First-principles data

formula, symmetry, system, theory, result
monoclinic AgMgGaSe3, "Cm, monoclinic", -, HSE06, computed least direct gap 1.36 eV; computed band gap with spin-orbit coupling 1.29 eV
Ni4TlPb4Bi8, Pm, -, r²SCAN, energy of formation -0.01 eV per atom
Cs2MgZn2Te4, Ibam, Cu on Zn's site, "the study of a defect (r²SCAN, against HSE06's band edges, with one trapped carrier's self-interaction removed)", "defect's formation energy in mid-gap, under the growth that favours it 0.06 eV"
triclinic Cu2Ti3O7, "P-1, triclinic", -, r²SCAN, volume 12.3 Å³ per atom